Simulation summary

crystal  symmetry  functional  calculated band gap [eV]  experiment
SbAsO3  Pca2_1  r²SCAN+rVV10  3.01  -
BeSb2  C2221  DFT-HSE06  1.12  -
La3WO6(BO3)  P6_3  DFT-HSE06  4.86  -
Zr2Ni2GaSb  P-4m2  DFT-HSE06  0.13  -
Pb3Te2I2  C2/m  DFT-HSE06  1.65  -
SrMgC  Pnma  DFT-HSE06  0.72  -
CsBi2F7  Cmm2  DD-RSH-CAM with spin-orbit coupling  6.85  -
AgBaLuSe3  Cmcm  GW (G0W0 from r²SCAN)  2.47  -
ZnBe(SeCN)4  I-4  DD-RSH-CAM with spin-orbit coupling  6.02  -
orthorhombic BaCu2S2  -  DFT-HSE06  2.03  band gap = 2.3 eV (α)
CsBrF2  P4/mmm  DFT-r2SCAN  2.93  -
sodium zinc orthosilicate  Pc  DFT-HSE06  5.11  -
RbNaSn2O3  R32  DFT-HSE06  2.34  -
GaOF  Pmn21  DFT-HSE06  3.90  -
B4COCl6  R3m  HSE06+D3  5.35  -
YCuSe2  P3m1  DD-r²SCANH with spin-orbit coupling  1.94  -